Simulation summary

formula  symmetry  method  ΔHf [eV atom⁻¹]
TiRu2Al5  #47  DFT-r2SCAN  -0.48
GaAl2C  R-3m  DFT-r2SCAN  -0.05